DFT results

Formula	Symmetry	System	Method	Remark	Result
Os2Al3	I4/mmm	free-standing 1.32 nm thick (110) film, 6 atomic layers, 300 K, current along [1-1-1]	PBEsol on rescaled r2SCAN geometries	not checked against measurements	Sharvin conductance per width G<sub>Sh</sub>/W at a Fermi-level offset of -0.2 eV 8.28 G₀/nm; Sharvin conductance per width G<sub>Sh</sub>/W at a Fermi-level offset of -0.1 eV 8.69 G₀/nm; Sharvin conductance per width G<sub>Sh</sub>/W at a Fermi-level offset of +0.1 eV 5.68 G₀/nm; Sharvin conductance per width G<sub>Sh</sub>/W at a Fermi-level offset of +0.2 eV 5.47 G₀/nm
gaseous NiF(iPr-amd)⁺	-	quartet, cation of: (N,N'-diisopropylacetamidinato)fluoronickel	PBE0-D3(BJ)//ωB97X-D3(BJ)	the doublet is spin-contaminated, so the true gap may differ much; a ground state's spin is unsure	doublet-state electronic energy with respect to the quartet state 0.09 eV
zb-AlN:Mg,Sn with Mg on 8.33% and Sn on 8.33% of cation sites	-	zero stress, one Al<sub>40</sub>Mg<sub>4</sub>Sn<sub>4</sub>N<sub>48</sub> special quasirandom structure (SQS)	r2SCAN+rVV10	-	volume per cation 21.82 Å^3
Ir(MeCp)(cod) adsorbed on Ir(211) precovered with 1.1 (MeCp) per nm²	-	1.82 nm² cell, cod: 1,5-cyclooctadiene	rev-vdW-DF2	an adsorbate's ring lies on the surface, and has nearly left its metal	shortest iridium-iridium bond from adsorbate to surface 2.60 Å; shortest C-Ir distance (adsorbate C, surface Ir) 2.11 Å; largest C-C bond length inside the adsorbate 1.54 Å; maximum Ir-C bond length within the adsorbate 2.20 Å
zincblende aluminum phosphide	F-43m	Te<sub>P</sub> center	HSE06 + a hydrogenic model with r2SCAN's band mass	this method missed its lab check	trap level E<sub>t</sub> − E<sub>v</sub> (+/0) 2.23 eV; trap depth E<sub>c</sub> − E<sub>t</sub> (+/0) 0.05 eV
MoBr<sub>4</sub>* dissociation to MoBr<sub>3</sub>* + Br* over Br-precovered (6.5 nm⁻²), Si-terminated tetragonal MoSi<sub>2</sub>(112)	-	in-plane cell area 1.24 nm²	RPBE//rev-vdW-DF2	the layer has a lower arrangement that the search missed; the saddle has no imaginary mode on a rigid slab; the surface itself rearranges; the layer rearranges into a higher form than its reference, and a lower one may exist; getting through the layer probably has a higher barrier	E<sub>a</sub>,app (from the gas-phase reactant) 4.31 eV
titanium disilicide (TiSi<sub>2</sub>)	P6<sub>2</sub>22	C40-type, sheared along [-12-10] on the (0001) plane, remaining stresses relaxed to zero	r²SCAN	-	volume strain ε<sub>V</sub> under 1.4% applied shear strain 0.0 %; volume strain ε<sub>V</sub> under 3.5% applied shear strain 0.0 %; volume strain ε<sub>V</sub> under 7% applied shear strain 0.0 %; volume strain ε<sub>V</sub> under 10.5% applied shear strain 0.0 %; volume strain ε<sub>V</sub> under 14% applied shear strain -0.1 %; volume strain ε<sub>V</sub> under 17.5% applied shear strain -0.1 %
an O vacancy near the interface of HfO2/SiO2 on Si(001) (model 2)	-	4.6 Å into the amorphous HfO2 from interface 3, the second interface of SiO2 with HfO2, at a site bonded to 3 Hf	TASK	one site in one model; one charge is only metastable; the glass itself may hold the carrier; not converged with the cell's size; a lower structure may be missing; the same calculation in HSE06 missed its lab check	E(+2/+1) − E<sub>V</sub>, with E<sub>V</sub> of Si 1.73 eV
polar orthorhombic (Pca21) ZrO2 with Sr on 6.25% of the cation sites and Ta on 12.5% of the cation sites	-	stress-free, one quasi-random Zr26Ta4Sr2O64 cell, uniform polarization reversal through the tetragonal structure	r²SCAN	not checked against measurements; probably an upper bound; the tetragonal structure is distorted	polarization reversal barrier 33.1 meV per formula unit
wurtzite zinc oxide	P6<sub>3</sub>mc	Rh<sub>Zn</sub> center, charge +2, spin 1/2, about Cs symmetry, nucleus: O with 1 Rh at 1.93 Å and 3 Zn at 2.00 to 2.09 Å, 1.93 Å from the atom with the most spin, mean of 2 alike	r2SCAN on HSE06 geometries	in a test radical the isotropic part was over 25% off the all-electron value	¹⁷O isotropic hyperfine coupling constant -41.2 MHz; A<sub>dip</sub>(¹⁷O) (A∥ = A<sub>iso</sub> + 2A_dip) -22.2 MHz
periclase (magnesium oxide)	-	Sc<sub>Mg</sub>-Sc<sub>Mg</sub>, charge 0, spin 1, about D2h symmetry, nucleus: O with 4 Mg at 2.00 to 2.15 Å and 2 Sc at 2.17 Å, 2.17 Å from the atom with the most spin, mean of 2 alike	r2SCAN on HSE06 geometries	in a test radical the isotropic part was over 25% off the all-electron value	¹⁷O isotropic hyperfine coupling constant -2.45 MHz; A<sub>dip</sub>(¹⁷O) (A∥ = A<sub>iso</sub> + 2A_dip) 2.11 MHz
reaction Ru(Me-amd)2* + O* → Ru(CH3NC(CH3)NCH2)(Me-amd)* + OH* on Ru(10-15)	-	Me-amd: N,N'-dimethylacetamidinate	harmonic transition-state theory on r2SCAN+rVV10//rev-vdW-DF2	the same calculation in rev-vdW-DF2 missed its lab check on barriers; the barrier may be far too high, as the path may not begin at the reactant's lowest pose	log10 of the site-normalized forward rate constant in s⁻¹ at unit coverages, 200 °C -5.9; log10 of the site-normalized forward rate constant in s⁻¹ at unit coverages, 300 °C -2.7; log10 of the site-normalized forward rate constant in s⁻¹ at unit coverages, 400 °C -0.4; log10 of the reverse rate constant in s⁻¹ at 300 °C, per site at unit coverages -2.6
HfZrO4	Pc	Sb on Hf's site, polar orthorhombic phase, Hf and Zr in alternate (001) planes, charge 0, spin 1/2, about C1 symmetry, nucleus: O with 2 Zr at 2.11 to 2.23 Å, 1 Hf at 2.19 Å and 1 Sb at 2.33 Å, 2.33 Å from the atom with the most spin	HSE	this charge is never the stable one	smallest-magnitude principal value of the ¹⁷O hyperfine tensor -37.9 MHz; principal component of A(¹⁷O) with the second-largest magnitude -37.9 MHz; largest-magnitude principal value of the ¹⁷O hyperfine tensor -81.7 MHz; core correction A<sub>1c</sub> to the ¹⁷O Fermi-contact hyperfine coupling 11.6 MHz
the reaction AlH3(N(CH3)3)* → AlH3* + N(CH3)3* on Al-terminated Ni2Al3(10-11)	-	-	r2SCAN+rVV10//rev-vdW-DF2	this method puts whole depositions too far uphill	ΔE<sub>rxn</sub> (species adsorbed separately) 0.12 eV
Si-P bond hydrolysis of Si(OH)<sub>3</sub>-PH<sub>2</sub> (cluster model of P-doped silicon) in water	-	microsolvated by 3 additional waters, in pure water, direct adduct-free channel, not the lowest channel located	ωB97M-V/C-PCM//B3LYP-D4	this method missed its lab check	overall free-energy barrier ΔG‡ (25 °C, largest climb from the reactants or any earlier minimum) 118.2 kJ/mol
a bilayer of ZrSSe (S-Zr-Se from the bottom) on HfSe2 sliding from AbC AcB to AbC BaC stacking	-	sites lettered from the bottom, anions in capitals, strained to a common lattice	r2SCAN+rVV10	not checked against measurements	E<sub>b</sub> in AbC BaC stacking 16.29 meV/Å^2; ΔE<sub>slide</sub> out of the AbC BaC stacking configuration 13.82 meV per unit cell; sliding energy barrier per unit area, starting from AbC BaC stacking 1.140 meV/Å^2; ΔE<sub>slide</sub> out of the AbC AcB stacking configuration 11.10 meV per unit cell; peak shear stress τ<sub>max</sub>, sliding from the AbC BaC stacking 255 MPa
H-passivated Si(001)-2×1	-	reaction CH3(g) + H* → CH4(g) (abstraction by a radical) at a surface Ge atom next to Si, in-plane supercell area of 2.36 nm²	r2SCAN+rVV10	not checked against measurements	adsorption energy E<sub>ads</sub> of the reactant (negative = exothermic) -0.11 eV; ΔE from infinitely separated reactants to infinitely separated products -1.46 eV; relative energy of the adsorbed product state before desorption (separated reactants = 0) -1.59 eV; desorption energy of the gas-phase product 0.13 eV
amorphous mixed oxide of indium, gallium and zinc in the atomic proportions 3:2:1	-	Ga atom (with a share of the trapped electrons; neighbours O at 1.86, 1.89 and 1.95 Å; nearest metal Zn at 2.71 Å; 1.67 Å from the defect) at an O vacancy (charge 0; the missing O was bonded to 2 In, 1 Ga and 1 Zn; nearest metals Zn at 1.5 Å, Ga at 1.7 Å, In at 2.2 Å, In at 2.7 Å and In at 3.2 Å)	r²SCAN	such values missed their lab check; a learned potential made the glass; the sign means little, as η is near 1	⁷¹Ga C_Q 12.5 MHz; EFG asymmetry parameter η 0.91
bond-switch-generated a-SiO<sub>2</sub> of normal density	-	reaction Si-O + HCl → Si-Cl + H-O of one molecule with one Si-O bond, single site chosen for a low-energy product: bond length 1.63 Å, Si under attack with 4 O neighbors, departing O with 2 Si neighbors and a bond angle of 130°	r2SCAN on r2SCAN+rVV10 geometries	barely checked against measurements; the glass is a bond-switching model; probably about 0.2 eV too low, to judge by coupled cluster on molecules	transition-state energy relative to the gas-phase molecule and pristine glass 1.04 eV; E<sub>a</sub> (from the molecule's lowest state next to the bond) 1.10 eV
polar orthorhombic (Pca21) HfO2 with Sn on 6.25% of the cation sites	-	(001) film at -2% biaxial strain, one quasi-random Hf30Sn2O64 cell, uniform polarization reversal with oxygen crossing the cation planes, through Pbcm	r2SCAN+rVV10	this method missed its lab check; real films switch at far lower fields	forward intrinsic coercive field (maximum-slope estimate from the switching path) 21.2 MV/cm; intrinsic coercive field from the maximum slope of the switching path, backward 20.9 MV/cm
the intermediate in the aqueous cleavage of the B-O bond of B(OH)2-OSi(OH)3 (a cluster model of borosilicate glass) by H3PO4	-	1 further explicit water, etchant at 1 mol/L, associative path; at this point: adduct	B3LYP-D4/C-PCM	-	distance between the central B and the leaving O 1.449 Å
cubic Y2O3	Ia-3	F on O's site next to a vacancy of Y, charge -1, spin 1/2, on the Y site with 6 O at a mean 2.28 Å, about C1 symmetry, nucleus: O with 4 Y at 2.27 to 2.37 Å, 2.76 Å from the atom with the most spin	HSE	this charge is never the stable one	¹⁷O isotropic hyperfine coupling constant -5.95 MHz; A<sub>dip</sub>(¹⁷O) (A∥ = A<sub>iso</sub> + 2A_dip) -7.29 MHz; ¹⁷O C<sub>Q</sub> -0.55 MHz; EFG asymmetry parameter η 0.61; integrated spin magnetization in the atom's Voronoi volume 0.040 electrons; s-orbital spin population in the atom's PAW sphere 0.001 electrons
β-Si3N4(0001) with 6.0 NH2 and 6.0 NH per nm²	-	band of the antisymmetric N-H stretch of weakly hydrogen-bonded NH2 bonded to Hf and Si (the lower in wavenumber of 2 such; one mode per cell) at the reacting site after the step N-HfCl2(NH2)* + NH3 → N-HfCl(NH2)2* + HCl (earlier: HfCl4 binds at N-H and loses Cl as HCl, then NH3 replaces the grafted group's Cl with NH2, releasing HCl), 1.5 nm² cell	GGA-PBEsol	not checked against measurements; the product may have lower forms	IR intensity per cell with the field normal to the surface 16 km/mol
cyclo-CCCHCHCHCH adsorbed on the Si/Ti-terminated Ti<sub>5</sub>Si<sub>3</sub>(0001) surface	-	-	RPBE//rev-vdW-DF2	the same calculation in rev-vdW-DF2 missed its lab check; the program warned about an electronic state	E<sub>form</sub> using CH<sub>4</sub> gas and H<sub>2</sub> gas as references 6.64 eV
Zn/Pd(111) (single adatom, B step, triangular microfacet)	-	-	RPBE	the same calculation in r2SCAN+rVV10 missed its lab check on barriers; the slab's magnetism may be an artefact	energy barrier for adatom hops across the upper terrace 0.108 eV; energy barrier for hops parallel to the step, at its lower edge 0.245 eV; barrier for adatom descent by rolling over the step edge, from the upper-edge site 0.318 eV; Ehrlich–Schwoebel barrier for hopping (step-descent saddle energy minus terrace saddle energy) 0.224 eV; step-down diffusion barrier via atomic exchange, relative to the upper-edge site 0.277 eV; saddle-point energy for step descent by exchange relative to the terrace-diffusion saddle point 0.183 eV
hydroxylated m-HfO<sub>2</sub>(-111) with terminal and bridging OH coverages of 2.3 and 2.3 nm⁻²	-	Mo atom (bonded to 4 N, and to 2 O of the surface) of intact adsorbed Mo(NtBu)2(NMe2)2, adsorbed at an areal density of 0.57/nm²	HSE06 ΔSCF on r2SCAN+rVV10 geometries	not checked against measurements; less sure for a transition metal in a compound	core-level Mo 3d5/2 binding-energy shift (relative to Mo bonded to 4 N in gaseous Mo(NtBu)2(NMe2)2) 0.17 eV
α-aluminum oxide	-	Ga<sub>Al</sub>-V<sub>Al</sub>, Q = -1, S = 1, ~C1	r2SCAN on HSE06 geometries	-	sum of Al atomic spin populations -0.04 electrons; sum of Ga atomic spin populations 0.00 electrons; sum of O atomic spin populations 2.04 electrons
interstitial H near the interface of amorphous Al2O3 on SnO(001)	-	5.3 Å into SnO from interface 2, bonded to 1 O in charge state +1 and to 2 Sn in charge state -1	HISS	one site in one model; a metastable level in HSE06; the same calculation in HSE06 missed its lab check	E<sub>t</sub> − E<sub>v</sub> (0/-1), SnO 0.17 eV
wurtzite aluminum nitride	P6<sub>3</sub>mc	Mg<sub>Al</sub>-Zn<sub>Al</sub>, charge -1, spin 1/2, about Cs symmetry, nucleus: Mg with 4 N at 2.00 to 2.07 Å, part of the defect, 2.05 Å from the atom with the most spin	r2SCAN on HSE06 geometries	-	²⁵Mg nuclear quadrupole coupling constant 7.49 MHz; integrated spin magnetization in the atom's Voronoi volume 0.006 electrons
gas-phase dissociation Co(MeCp)(C4H6) → Co(MeCp) + 1,3-C4H6	-	ligand: butadiene	r2SCAN-D4//ωB97X-D3(BJ)	not checked against measurements	0 K bond dissociation energy 3.25 eV
Si(100)-(2×1), with one OH and one H on each dimer, and every OH on the same side of the row	-	N atom (in a molecule with no bond to the surface; bonded to H, N and C) of intact adsorbed benzotriazole, coverage 0.85 per nm²	r2SCAN ΔSCF on r2SCAN+rVV10 geometries	not checked against measurements; the surface is metastable, as it has a lower form	initial-state part of the N 1s shift (relative to N bonded to H, C and N in gaseous benzotriazole) 0.83 eV
amorphous mixed oxide of indium, gallium and zinc in the atomic proportions 1:2:1	-	O atom (bonded to 2 Ga and 1 Zn at 1.83 to 1.96 Å), no defects, quench #8	r2SCAN with semicore states	such values missed their lab check; a learned potential made the glass	C_Q(¹⁷O) 5.05 MHz